Simulation summary

r²SCAN run on amorphous ternary oxide containing indium and zinc in a mole ratio of 2 to 1, In atom (bonded to 5 O; 3.65 Å from the defect) at an O vacancy with one H 3.8 Å away (charge -1; as H on metal; the missing O was bonded to 3 In and 1 Zn; the metals nearest to the vacant site are Zn at 1.8 Å, In at 1.8 Å, In at 2.2 Å, Zn at 2.9 Å and In at 3.2 Å) (remark: not checked against measurements; a learned potential made the glass; it may ionize in a larger cell; metals trap two of the electrons, and in HSE06 such forms are almost never as stable as charge +1; without the cell's charged background, about 0.2 eV higher per unit of positive charge; with the core hole its sign may differ) finished: In 1s binding energy shift in the initial-state approximation, relative to the In mean in the pristine film = -0.07 eV, defect-induced initial-state shift in the In 1s binding energy of the same atom = 0.04 eV
r²SCAN run on amorphous In-Ga-Zn oxide (In:Ga:Zn = 1:3:2), In atom (bonded to 6 O; 3.52 Å from the defect) at interstitial H (charge +1; as a hydroxyl; nearest metals Ga at 2.5 Å, Ga at 2.5 Å, Ga at 3.3 Å, Zn at 3.4 Å and Ga at 3.5 Å) (remark: not checked against measurements; a learned potential made the glass; without the cell's charged background, about 0.2 eV higher per unit of positive charge; with the core hole its sign may differ) finished: In 1s binding energy shift in the initial-state approximation, relative to the In mean in the pristine film = 0.08 eV, defect-induced initial-state shift in the In 1s binding energy of the same atom = -0.06 eV